Simulation summary

[PET-OMAD-S (machine-learned potential)] orthorhombic Mo2N4TaW [Pmm2, No. 25]: K0 = 337 GPa